an O vacancy with added H near the interface of amorphous Al2O3 on amorphous InGaZn4O7, 0.2 Å into the amorphous InGaZn4O7 from interface 2 by r2SCAN meta-GGA (remark: one site in one model; one charge is only metastable; the passivant doesn't stay bonded at the defect; includes a wider rearrangement of the stack; the same calculation in HSE06 missed its lab check) -> thermodynamic transition level ε(+3/+1) relative to the valence band maximum of amorphous InGaZn4O7 1.61 eV